compound & system & functional & remark & phonon frequency (below which 50% of the heat is carried) [THz] & phonon mean free path (below which 50% of the heat is carried) [nm] \\
\hline
beta-silicon carbide & Ni_i center, 1 × 10²⁰ cm⁻³ defects in the +1 charge state, 1 unpaired electron each, at 300 K in the relaxation time approximation, excluding scattering by free carriers & HSE06 (partly with r2SCAN force constants) + T-matrix and Boltzmann transport & the same calculation in r2SCAN missed its lab check on dopants that give free carriers; the defect's scattering is probably a little low; leaves out scattering by the defect's spin or reorientation; may not be converged in the phonon mesh & 2.3 & 1300 \\